Relaxed structures from a DFT study of the O vacancy at the threading edge (a-type) dislocation in ZnO (P63mc)

They can include metastable forms and reference structures, such as a clean host or a free molecule. Learned potentials proposed many of the starting structures, and made any amorphous part.

The defect in the dipole's cell (O339Zn340, charge -2), relaxed in r2SCAN:
679
Lattice="27.3351 0 0 1.646 28.0585 -0.0001 0 0 10.4225" pbc="T T T"
Zn 6.093 14.908 -0.001
Zn 9.217 14.894 0
Zn 19.781 16.932 0.002
Zn 22.829 16.929 0.002
Zn 4.513 17.709 0.001
Zn 10.786 17.695 0.002
Zn 7.653 17.753 0.003
Zn 15.579 20.348 -0.001
Zn 27.025 20.348 -0.001
Zn 2.837 20.474 -0.001
Zn 6.042 20.543 0
Zn 9.26 20.542 0.001
Zn 12.451 20.47 0
Zn 21.302 19.335 0.462
O 3.34 8.886 1.946
O 9.11 9.202 1.938
O 6.176 9.267 1.927
O 4.559 12.002 1.944
O 10.733 11.952 1.948
O 21.309 14.114 1.944
O 19.798 17.011 1.948
O 22.812 17.007 1.947
O 16.868 17.347 1.947
O 25.742 17.351 1.946
O 19.644 0.144 1.98
O 16.274 0.22 1.98
O 23.017 0.173 1.98
O 26.462 0.326 1.975
O 12.842 0.42 1.978
O 2.581 0.511 1.976
O 6.012 0.649 1.981
O 9.411 0.617 1.981
O 17.971 2.9 1.974
O 21.332 2.873 1.974
O 24.712 2.929 1.973
O 14.591 3.011 1.974
O 0.809 3.077 1.972
O 11.158 3.221 1.977
O 4.266 3.29 1.978
O 7.711 3.444 1.991
O 19.672 5.624 1.97
O 22.999 5.63 1.969
O 16.344 5.694 1.968
O 26.35 5.715 1.967
O 12.983 5.842 1.968
O 2.416 5.892 1.965
O 9.542 6.124 1.978
O 5.888 6.21 1.981
O 21.324 8.43 1.964
O 18.145 8.478 1.963
O 24.506 8.486 1.962
O 15.011 8.621 1.96
O 27.642 8.645 1.958
O 11.965 8.834 1.952
O 19.765 11.292 1.959
O 22.866 11.295 1.959
O 16.696 11.438 1.958
O 25.935 11.45 1.957
O 1.606 11.704 1.953
O 13.685 11.67 1.956
O 7.664 12.112 1.95
O 18.266 14.242 1.951
O 24.354 14.245 1.95
O 15.279 14.511 1.956
O 27.339 14.529 1.955
O 12.287 14.745 1.958
O 3 14.779 1.956
O 6.089 14.918 1.96
O 9.223 14.905 1.961
O 1.42 17.574 1.96
O 13.86 17.557 1.962
O 4.509 17.712 1.964
O 10.789 17.7 1.965
O 7.653 17.754 1.967
O 18.679 20.16 1.965
O 23.921 20.156 1.963
O 15.604 20.336 1.965
O 27 20.334 1.963
O 2.83 20.464 1.966
O 6.041 20.533 1.969
O 9.261 20.533 1.969
O 12.458 20.463 1.967
O 21.293 22.591 2.012
O 17.767 22.907 1.979
O 24.824 22.889 1.977
O 14.354 23.112 1.976
O 28.256 23.084 1.974
O 4.303 23.217 1.973
O 10.996 23.233 1.975
O 7.654 23.267 1.974
O 19.612 25.471 1.991
O 22.968 25.454 1.991
O 26.428 25.64 1.98
O 16.165 25.691 1.981
O 2.542 25.823 1.976
O 12.74 25.886 1.978
O 5.961 25.954 1.977
O 9.349 25.976 1.978
Zn 20.074 18.905 2.522
Zn 22.529 18.898 2.522
Zn 19.644 2.027 2.593
Zn 16.256 2.108 2.59
Zn 23.033 2.059 2.592
Zn 26.463 2.209 2.591
Zn 12.827 2.309 2.59
Zn 2.585 2.399 2.59
Zn 6.02 2.545 2.592
Zn 9.388 2.514 2.591
Zn 21.337 4.745 2.594
Zn 17.991 4.773 2.593
Zn 24.693 4.804 2.592
Zn 14.631 4.887 2.589
Zn 0.754 4.951 2.588
Zn 11.21 5.096 2.59
Zn 4.209 5.164 2.592
Zn 7.707 5.349 2.595
Zn 19.721 7.487 2.6
Zn 22.932 7.493 2.599
Zn 16.533 7.55 2.598
Zn 26.125 7.569 2.596
Zn 1.914 7.705 2.591
Zn 13.41 7.671 2.593
Zn 4.913 7.904 2.588
Zn 10.387 7.851 2.591
Zn 18.183 10.331 2.601
Zn 21.317 10.284 2.602
Zn 24.452 10.339 2.601
Zn 15.107 10.474 2.597
Zn 27.53 10.496 2.596
Zn 3.199 10.732 2.585
Zn 12.099 10.684 2.588
Zn 9.152 11.032 2.604
Zn 6.14 11.087 2.6
Zn 19.747 13.139 2.596
Zn 22.873 13.141 2.595
Zn 16.679 13.288 2.594
Zn 25.946 13.299 2.593
Zn 13.693 13.526 2.591
Zn 1.597 13.558 2.59
Zn 4.589 13.839 2.601
Zn 10.701 13.793 2.602
Zn 7.652 13.945 2.609
Zn 21.304 15.948 2.584
Zn 18.223 16.086 2.597
Zn 24.39 16.088 2.597
Zn 15.285 16.371 2.591
Zn 27.332 16.388 2.59
Zn 3.01 16.629 2.602
Zn 12.276 16.597 2.602
Zn 6.093 16.766 2.607
Zn 9.205 16.753 2.608
Zn 17.072 19.197 2.585
Zn 25.531 19.198 2.583
Zn 1.286 19.431 2.593
Zn 13.992 19.414 2.594
Zn 4.452 19.572 2.598
Zn 7.651 19.615 2.601
Zn 10.842 19.559 2.599
Zn 19.423 21.92 2.589
Zn 23.163 21.912 2.589
Zn 16.009 22.173 2.581
Zn 26.587 22.168 2.579
Zn 2.642 22.326 2.588
Zn 12.647 22.325 2.59
Zn 5.99 22.402 2.593
Zn 9.317 22.401 2.594
Zn 21.286 24.539 2.58
Zn 17.832 24.786 2.591
Zn 24.746 24.764 2.591
Zn 14.405 24.99 2.591
Zn 28.197 24.96 2.59
Zn 4.282 25.095 2.592
Zn 7.66 25.144 2.594
Zn 11.023 25.109 2.594
Zn 19.59 27.374 2.591
Zn 22.979 27.355 2.592
Zn 26.422 27.526 2.592
Zn 16.156 27.58 2.591
Zn 2.543 27.708 2.591
Zn 5.973 27.84 2.591
Zn 12.728 27.775 2.591
Zn 9.35 27.861 2.594
Zn 7.622 8.34 2.757
O 4.894 7.905 4.542
O 10.392 7.852 4.55
O 6.157 11.047 4.547
O 21.304 15.938 4.543
O 19.848 18.825 4.46
O 22.759 18.818 4.458
O 19.645 2.049 4.582
O 16.256 2.131 4.581
O 23.034 2.084 4.58
O 26.461 2.234 4.578
O 12.828 2.327 4.581
O 2.583 2.42 4.581
O 6.017 2.547 4.586
O 9.392 2.516 4.586
O 17.994 4.79 4.575
O 21.336 4.764 4.575
O 24.69 4.825 4.573
O 14.634 4.905 4.574
O 0.749 4.971 4.572
O 11.211 5.112 4.579
O 4.211 5.184 4.58
O 7.714 5.313 4.596
O 19.722 7.496 4.568
O 22.929 7.503 4.567
O 16.537 7.557 4.564
O 26.118 7.578 4.562
O 1.905 7.71 4.553
O 13.414 7.675 4.558
O 7.605 8.049 4.601
O 18.18 10.33 4.565
O 21.316 10.285 4.566
O 24.453 10.339 4.565
O 15.101 10.468 4.562
O 27.534 10.491 4.561
O 3.203 10.734 4.552
O 12.091 10.681 4.557
O 9.129 10.982 4.554
O 19.746 13.131 4.558
O 22.875 13.134 4.557
O 16.669 13.276 4.559
O 25.955 13.287 4.558
O 1.609 13.548 4.56
O 13.68 13.514 4.562
O 4.604 13.82 4.56
O 10.684 13.77 4.563
O 7.651 13.922 4.563
O 18.212 16.066 4.557
O 24.402 16.067 4.556
O 15.273 16.353 4.562
O 27.343 16.372 4.561
O 3.021 16.613 4.568
O 12.264 16.579 4.57
O 9.2 16.738 4.571
O 6.098 16.752 4.571
O 17.011 19.187 4.556
O 25.595 19.19 4.554
O 1.311 19.417 4.569
O 13.968 19.398 4.57
O 10.833 19.548 4.574
O 4.461 19.562 4.573
O 7.651 19.607 4.575
O 19.447 21.903 4.61
O 23.135 21.893 4.611
O 16.009 22.175 4.586
O 26.588 22.173 4.585
O 2.643 22.331 4.58
O 12.646 22.326 4.582
O 5.99 22.405 4.58
O 9.317 22.403 4.581
O 21.286 24.57 4.591
O 17.837 24.795 4.59
O 24.74 24.775 4.59
O 14.407 25.002 4.584
O 28.194 24.978 4.583
O 4.28 25.109 4.581
O 11.023 25.119 4.582
O 7.659 25.155 4.582
O 19.587 27.397 4.588
O 22.983 27.38 4.588
O 26.422 27.547 4.584
O 16.157 27.597 4.584
O 2.542 27.73 4.581
O 12.729 27.787 4.584
O 5.971 27.854 4.582
O 9.349 27.871 4.584
Zn 5.945 6.257 5.139
Zn 16.269 0.245 5.197
Zn 19.643 0.168 5.201
Zn 23.02 0.2 5.197
Zn 12.839 0.442 5.195
Zn 26.463 0.353 5.196
Zn 2.584 0.538 5.195
Zn 9.411 0.629 5.196
Zn 6.012 0.662 5.196
Zn 17.968 2.916 5.196
Zn 21.332 2.89 5.197
Zn 24.715 2.95 5.193
Zn 14.586 3.03 5.191
Zn 0.814 3.1 5.189
Zn 11.153 3.239 5.187
Zn 4.274 3.315 5.186
Zn 7.71 3.429 5.19
Zn 19.67 5.628 5.194
Zn 23.001 5.636 5.192
Zn 16.337 5.696 5.187
Zn 26.359 5.72 5.182
Zn 12.965 5.844 5.171
Zn 2.44 5.897 5.163
Zn 9.506 6.14 5.15
Zn 21.324 8.424 5.201
Zn 18.144 8.47 5.2
Zn 24.506 8.478 5.199
Zn 15.01 8.607 5.196
Zn 27.641 8.63 5.195
Zn 11.968 8.821 5.191
Zn 3.328 8.878 5.188
Zn 6.178 9.229 5.196
Zn 9.086 9.151 5.205
Zn 19.761 11.282 5.206
Zn 22.868 11.285 5.206
Zn 16.687 11.424 5.202
Zn 25.943 11.436 5.202
Zn 1.61 11.691 5.195
Zn 13.677 11.655 5.196
Zn 10.718 11.925 5.199
Zn 4.569 11.981 5.197
Zn 7.663 12.092 5.208
Zn 21.31 14.105 5.204
Zn 18.256 14.223 5.202
Zn 24.364 14.225 5.201
Zn 15.266 14.496 5.196
Zn 27.352 14.516 5.195
Zn 12.274 14.727 5.204
Zn 3.012 14.763 5.203
Zn 6.093 14.908 5.21
Zn 9.218 14.893 5.211
Zn 19.795 17.001 5.169
Zn 22.816 16.996 5.168
Zn 16.853 17.34 5.198
Zn 25.757 17.345 5.197
Zn 13.851 17.545 5.207
Zn 1.429 17.565 5.206
Zn 4.514 17.709 5.212
Zn 10.784 17.695 5.213
Zn 7.653 17.753 5.214
Zn 18.588 20.162 5.192
Zn 24.015 20.157 5.191
Zn 15.568 20.344 5.207
Zn 27.038 20.345 5.206
Zn 2.842 20.474 5.209
Zn 6.043 20.543 5.21
Zn 9.259 20.542 5.211
Zn 12.447 20.47 5.21
Zn 21.29 22.68 5.227
Zn 17.77 22.929 5.225
Zn 24.818 22.911 5.226
Zn 14.357 23.132 5.206
Zn 28.253 23.108 5.206
Zn 4.301 23.238 5.204
Zn 7.654 23.286 5.205
Zn 10.998 23.25 5.205
Zn 19.609 25.504 5.202
Zn 22.969 25.488 5.202
Zn 16.166 25.713 5.202
Zn 26.425 25.666 5.203
Zn 2.542 25.851 5.2
Zn 12.74 25.906 5.2
Zn 5.961 25.976 5.2
Zn 9.35 25.995 5.2
Zn 21.306 19.63 5.381
O 9.11 9.202 7.149
O 6.176 9.267 7.138
O 19.82 17.048 7.124
O 22.792 17.04 7.123
O 18.571 20.164 7.149
O 24.034 20.156 7.147
O 16.269 0.231 7.19
O 19.644 0.155 7.192
O 23.022 0.184 7.189
O 26.461 0.326 7.187
O 12.842 0.42 7.189
O 2.581 0.511 7.188
O 6.012 0.649 7.192
O 9.411 0.617 7.192
O 17.97 2.905 7.185
O 21.333 2.877 7.185
O 24.715 2.933 7.183
O 14.589 3.015 7.184
O 0.809 3.078 7.183
O 11.158 3.222 7.188
O 4.266 3.29 7.189
O 7.71 3.444 7.202
O 19.672 5.626 7.181
O 23 5.633 7.18
O 16.344 5.697 7.18
O 26.351 5.717 7.178
O 12.982 5.844 7.179
O 2.416 5.892 7.176
O 9.542 6.124 7.189
O 5.888 6.21 7.192
O 21.325 8.432 7.175
O 18.146 8.48 7.174
O 24.506 8.488 7.173
O 15.011 8.623 7.171
O 27.642 8.646 7.169
O 11.965 8.834 7.163
O 3.34 8.886 7.157
O 19.766 11.296 7.169
O 22.865 11.298 7.169
O 16.697 11.441 7.17
O 25.934 11.452 7.169
O 1.607 11.703 7.165
O 13.685 11.669 7.167
O 4.559 12.001 7.155
O 10.733 11.951 7.16
O 7.664 12.111 7.161
O 21.309 14.126 7.159
O 18.273 14.247 7.161
O 24.348 14.248 7.16
O 15.279 14.508 7.167
O 27.339 14.526 7.165
O 12.287 14.743 7.169
O 3 14.777 7.167
O 6.089 14.917 7.171
O 9.223 14.904 7.172
O 16.864 17.346 7.166
O 25.747 17.348 7.165
O 1.422 17.571 7.171
O 13.859 17.554 7.173
O 4.511 17.712 7.176
O 10.788 17.7 7.177
O 7.653 17.754 7.178
O 21.308 19.984 7.191
O 15.559 20.347 7.171
O 27.046 20.344 7.17
O 2.846 20.468 7.175
O 6.045 20.535 7.179
O 9.257 20.535 7.18
O 12.442 20.467 7.177
O 21.289 22.717 7.222
O 17.784 22.904 7.206
O 24.804 22.884 7.206
O 14.357 23.115 7.189
O 28.253 23.087 7.187
O 4.302 23.219 7.185
O 10.996 23.234 7.186
O 7.654 23.269 7.185
O 19.606 25.502 7.199
O 22.973 25.485 7.199
O 26.422 25.639 7.192
O 16.169 25.691 7.193
O 2.541 25.823 7.187
O 12.741 25.887 7.19
O 5.96 25.954 7.188
O 9.349 25.976 7.189
Zn 19.644 2.036 7.804
Zn 16.253 2.116 7.803
Zn 23.036 2.067 7.804
Zn 26.463 2.209 7.802
Zn 12.827 2.309 7.801
Zn 2.585 2.399 7.801
Zn 6.02 2.545 7.803
Zn 9.388 2.515 7.802
Zn 21.337 4.749 7.805
Zn 17.991 4.777 7.804
Zn 24.694 4.807 7.804
Zn 14.629 4.89 7.801
Zn 0.754 4.951 7.8
Zn 11.21 5.097 7.801
Zn 4.208 5.164 7.803
Zn 7.707 5.349 7.806
Zn 19.721 7.489 7.811
Zn 22.932 7.495 7.81
Zn 16.533 7.553 7.809
Zn 26.125 7.571 7.807
Zn 1.913 7.705 7.802
Zn 13.411 7.672 7.804
Zn 4.913 7.904 7.799
Zn 10.387 7.851 7.802
Zn 18.184 10.334 7.811
Zn 21.317 10.285 7.812
Zn 24.451 10.341 7.811
Zn 15.109 10.476 7.808
Zn 27.529 10.497 7.807
Zn 3.198 10.731 7.797
Zn 12.099 10.684 7.8
Zn 9.152 11.031 7.815
Zn 6.14 11.086 7.811
Zn 19.751 13.141 7.807
Zn 22.869 13.143 7.807
Zn 16.685 13.292 7.805
Zn 25.941 13.302 7.805
Zn 13.693 13.525 7.803
Zn 1.597 13.556 7.802
Zn 4.589 13.838 7.812
Zn 10.701 13.792 7.813
Zn 7.652 13.944 7.82
Zn 21.304 15.964 7.787
Zn 18.241 16.094 7.783
Zn 24.374 16.093 7.783
Zn 15.281 16.365 7.806
Zn 27.337 16.381 7.805
Zn 3.013 16.626 7.812
Zn 12.274 16.594 7.812
Zn 6.094 16.765 7.818
Zn 9.204 16.752 7.819
Zn 22.743 18.848 7.833
Zn 19.866 18.858 7.834
Zn 17.001 19.2 7.811
Zn 25.605 19.199 7.812
Zn 1.315 19.428 7.81
Zn 13.964 19.412 7.81
Zn 4.462 19.571 7.812
Zn 7.651 19.614 7.814
Zn 10.832 19.558 7.813
Zn 23.08 21.837 7.755
Zn 19.497 21.856 7.759
Zn 16.022 22.173 7.787
Zn 26.573 22.167 7.784
Zn 2.639 22.328 7.797
Zn 12.65 22.326 7.8
Zn 5.989 22.403 7.804
Zn 9.317 22.403 7.805
Zn 21.286 24.601 7.82
Zn 17.843 24.782 7.803
Zn 24.733 24.758 7.803
Zn 14.408 24.992 7.802
Zn 28.193 24.961 7.801
Zn 4.281 25.096 7.803
Zn 7.66 25.145 7.806
Zn 11.024 25.11 7.805
Zn 19.585 27.394 7.805
Zn 22.984 27.375 7.806
Zn 26.421 27.524 7.803
Zn 16.157 27.58 7.802
Zn 2.543 27.708 7.802
Zn 5.973 27.841 7.803
Zn 12.728 27.775 7.802
Zn 9.35 27.861 7.805
Zn 7.622 8.339 7.968
O 21.304 15.919 9.744
O 18.204 16.05 9.743
O 24.409 16.052 9.742
O 19.645 2.048 9.794
O 16.256 2.13 9.793
O 23.034 2.083 9.793
O 26.461 2.234 9.79
O 12.828 2.327 9.792
O 2.583 2.42 9.792
O 6.017 2.547 9.798
O 9.392 2.517 9.798
O 17.994 4.79 9.786
O 21.336 4.764 9.787
O 24.69 4.825 9.785
O 14.634 4.904 9.786
O 0.75 4.971 9.783
O 11.211 5.113 9.791
O 4.212 5.184 9.791
O 7.714 5.313 9.808
O 19.721 7.495 9.779
O 22.929 7.502 9.778
O 16.536 7.555 9.776
O 26.119 7.577 9.773
O 1.905 7.709 9.764
O 13.413 7.674 9.769
O 4.894 7.905 9.754
O 10.391 7.852 9.761
O 7.605 8.049 9.813
O 18.178 10.327 9.775
O 21.315 10.283 9.776
O 24.455 10.336 9.775
O 15.099 10.466 9.773
O 27.535 10.489 9.772
O 3.203 10.735 9.764
O 12.09 10.682 9.769
O 6.157 11.048 9.758
O 9.129 10.983 9.766
O 19.74 13.124 9.769
O 22.879 13.127 9.768
O 16.663 13.271 9.769
O 25.96 13.283 9.769
O 13.68 13.516 9.774
O 1.609 13.55 9.772
O 4.604 13.821 9.771
O 10.685 13.771 9.774
O 7.651 13.923 9.774
O 15.278 16.357 9.776
O 27.338 16.375 9.774
O 3.019 16.615 9.779
O 12.267 16.581 9.78
O 9.201 16.739 9.783
O 6.097 16.753 9.782
O 19.855 18.773 9.761
O 22.748 18.768 9.761
O 17.036 19.2 9.785
O 25.568 19.203 9.785
O 1.302 19.419 9.785
O 13.977 19.4 9.786
O 10.836 19.548 9.788
O 4.458 19.563 9.787
O 7.651 19.607 9.788
O 19.442 21.904 9.799
O 23.141 21.895 9.797
O 16.005 22.176 9.794
O 26.592 22.174 9.792
O 2.644 22.33 9.791
O 12.645 22.325 9.792
O 5.99 22.405 9.791
O 9.316 22.403 9.792
O 21.286 24.556 9.835
O 17.836 24.8 9.804
O 24.742 24.781 9.803
O 14.406 25.004 9.796
O 28.196 24.98 9.794
O 4.281 25.109 9.793
O 11.023 25.119 9.794
O 7.659 25.154 9.793
O 19.588 27.395 9.804
O 22.982 27.377 9.804
O 26.422 27.549 9.795
O 16.156 27.598 9.796
O 2.542 27.731 9.793
O 12.729 27.788 9.795
O 5.971 27.854 9.794
O 9.349 27.871 9.795
Zn 16.269 0.244 10.409
Zn 19.643 0.167 10.412
Zn 23.021 0.199 10.41
Zn 12.838 0.442 10.406
Zn 26.464 0.354 10.407
Zn 2.584 0.539 10.407
Zn 9.41 0.629 10.407
Zn 6.012 0.663 10.407
Zn 17.969 2.916 10.408
Zn 21.332 2.889 10.409
Zn 24.715 2.949 10.405
Zn 14.586 3.029 10.402
Zn 0.814 3.1 10.4
Zn 11.153 3.239 10.399
Zn 4.274 3.315 10.398
Zn 7.709 3.429 10.401
Zn 19.67 5.627 10.406
Zn 23.001 5.635 10.404
Zn 16.337 5.696 10.399
Zn 26.359 5.719 10.394
Zn 12.965 5.844 10.382
Zn 2.44 5.897 10.374
Zn 9.506 6.141 10.361
Zn 5.945 6.257 10.351
Zn 21.324 8.422 10.413
Zn 18.143 8.467 10.412
Zn 24.507 8.476 10.411
Zn 15.009 8.606 10.407
Zn 27.641 8.63 10.406
Zn 11.968 8.821 10.403
Zn 3.328 8.878 10.4
Zn 6.178 9.229 10.407
Zn 9.086 9.152 10.416
Zn 19.759 11.276 10.418
Zn 22.87 11.279 10.418
Zn 16.685 11.42 10.414
Zn 25.944 11.432 10.413
Zn 1.61 11.692 10.406
Zn 13.678 11.656 10.407
Zn 10.718 11.926 10.41
Zn 4.569 11.981 10.408
Zn 7.663 12.092 10.419
Zn 21.309 14.087 10.413
Zn 18.249 14.215 10.414
Zn 24.37 14.217 10.414
Zn 15.266 14.498 10.408
Zn 27.351 14.518 10.407
Zn 12.273 14.728 10.415
Zn 3.012 14.765 10.414
Zn 16.866 17.342 10.402
Zn 25.743 17.346 10.402
Zn 13.854 17.545 10.42
Zn 1.426 17.565 10.42
Zn 18.636 20.171 10.409
Zn 23.963 20.167 10.408
Zn 21.293 22.626 10.406
Zn 17.776 22.923 10.402
Zn 24.812 22.905 10.4
Zn 14.357 23.132 10.413
Zn 28.253 23.108 10.412
Zn 4.301 23.237 10.414
Zn 10.998 23.25 10.415
Zn 7.654 23.285 10.416
Zn 19.609 25.499 10.415
Zn 22.97 25.482 10.415
Zn 16.164 25.714 10.411
Zn 26.427 25.667 10.411
Zn 2.543 25.852 10.411
Zn 12.739 25.907 10.411
Zn 5.961 25.976 10.411
Zn 9.349 25.995 10.412
